{"compound": "Y6Pt2In", "space_group": "Immm", "method": "r2SCAN", "average Bader charge of Y [e]": 1.23, "average Bader charge of Pt [e]": -2.54, "average Bader charge of In [e]": -2.31}
{"compound": "Y2Co2GeC", "space_group": "Immm", "method": "r2SCAN", "electric field gradient Vzz at Y [×10²¹ V/m²]": 6.80, "Y quadrupolar asymmetry parameter ηQ": 0.78, "electric field gradient Vzz at Co [×10²¹ V/m²]": -4.52, "Co quadrupolar asymmetry parameter ηQ": 0.22, "absolute value of the nuclear quadrupole coupling constant of cobalt [MHz]": 45.9, "position of the highest-frequency peak in the cobalt NQR spectrum [MHz]": 9.78}
{"compound": "ReSbOF10", "space_group": "Cmmm", "method": "r²SCAN+rVV10", "electron effective mass along c [m₀]": 33}
{"compound": "Cs3Au2Br", "space_group": "P4/mmm", "method": "r²SCAN shifted to the HSE06 gap + spin-orbit coupling", "real part of the refractive index at 589 nm with the electric field perpendicular to c": 2.51, "refractive index for 589 nm light polarised parallel to the c-axis": 2.38}
{"compound": "Y3Pd2Zn3", "space_group": "P-62m", "method": "r2SCAN", "plasma frequency [eV]": 3.61, "square root of the mean-square Fermi velocity [×10⁵ m/s]": 4.51, "ρ0 × λ [×10⁻¹⁶ Ω m²]": 19.0, "minimum plasma energy ħω_p [eV]": 2.84, "largest principal plasma frequency [eV]": 4.79, "ρ0λ along the best axis [×10⁻¹⁶ Ω m²]": 10.4}
{"compound": "Sr3Ga2Al4", "space_group": "C2/m", "method": "r2SCAN", "intensity reflection coefficient at 450 nm [%]": 58, "intensity reflection coefficient at 550 nm [%]": 58, "intensity reflection coefficient at 633 nm [%]": 56, "intensity reflection coefficient at 650 nm [%]": 55}
{"compound": "Sc3Zn4Sn2", "space_group": "C2/m", "method": "r2SCAN", "interband imaginary permittivity ε″ at 0.5 eV": 50, "interband imaginary permittivity ε″ at 0.75 eV": 37, "interband imaginary permittivity ε″ at 1 eV": 24, "interband imaginary permittivity ε″ at 1.25 eV": 18, "interband imaginary permittivity ε″ at 1.5 eV": 19, "interband imaginary permittivity ε″ at 2 eV": 19}
{"compound": "Sc2MgPd4Al", "space_group": "R-3m", "method": "r2SCAN", "stiffness coefficient c11 [GPa]": 188, "stiffness coefficient c12 [GPa]": 98.1, "stiffness coefficient c13 [GPa]": 89.1, "stiffness coefficient c33 [GPa]": 196, "stiffness coefficient c44 [GPa]": 34.4, "stiffness coefficient c14 [GPa]": -12.7}
{"compound": "CrFe6Ge", "space_group": "Pm-3", "method": "r2SCAN", "Cr 3d partial density of states at the Fermi level per eV per Cr atom": 0.62, "Fe 3d partial density of states at the Fermi level per eV per Fe atom": 0.52, "Ge 4s partial density of states at the Fermi level per eV per Ge atom": 0.028, "Ge 4p partial density of states at the Fermi level per eV per Ge atom": 0.28}
{"compound": "Pr2Ir3Ge5", "space_group": "Ibam", "method": "r2SCAN", "N(EF) with SOC [per eV per atom]": 0.31}
{"compound": "LiCoBr3", "space_group": "Ama2", "method": "r²SCAN+U+rVV10 shifted to the HSE06 gap", "long-wavelength refractive index": 1.79, "ε_inf": 3.22, "n(589 nm)": 1.83, "zero-frequency electronic birefringence Δn(0)": 0.048, "birefringence at 589 nm": 0.056, "V-number": 27}
{"compound": "Ba3ZnNb2O9", "space_group": "P-3m1", "method": "r2SCAN", "calculated aV (lowest direct gap) [eV]": -2.36, "bulk modulus of elasticity [GPa]": 148}
{"compound": "SrLaMg", "space_group": "I4mm", "method": "r2SCAN", "shortest La–Mg bond length [angstrom]": 3.42, "shortest Sr–Mg bond length [angstrom]": 3.61}
{"compound": "K3Cu3P2", "space_group": "R-3m", "method": "r2SCAN", "electric field gradient Vzz at Cu [×10²¹ V/m²]": -9.95, "Cu quadrupolar asymmetry parameter ηQ": 0.10, "absolute value of the nuclear quadrupole coupling constant of copper [MHz]": 52.9, "position of the highest-frequency peak in the copper NQR spectrum [MHz]": 26.5, "electric field gradient Vzz at P [×10²¹ V/m²]": -0.22, "P quadrupolar asymmetry parameter ηQ": 0.00}
{"compound": "BaYbFe4O7", "space_group": "P21", "method": "r²SCAN+U", "mean Ba Bader volume [Å3]": 24.1, "mean Yb Bader volume [Å3]": 12.6, "mean Fe Bader volume [Å3]": 10.7, "mean O Bader volume [Å3]": 14.2}
{"compound": "Ta3Rh5", "space_group": "Cmmm", "method": "r2SCAN", "number of 5d electrons per tantalum atom in filled states": 3.8, "Ta 5d-band center vs. EF (occupied states) [eV]": -3.36, "number of 4d electrons per rhodium atom in filled states": 8.2, "Rh 4d-band center vs. EF (occupied states) [eV]": -3.37}